DFT results

Compound & Space group & Case & lab value & Method & Result \\
\hline
monoclinic AuAgK2S2 & C2/m & (010) face, 9.5 Å thick & - & HSE03 & calculated direct gap Eg,dir 2.759 eV \\
1T-TaSe2 & - & - & TaSe2 (2H, P63/mmc): band gap 0 eV (a metal, no gap) & r²SCAN+D3(BJ) & calculated VBM–CBM gap 0.00 eV \\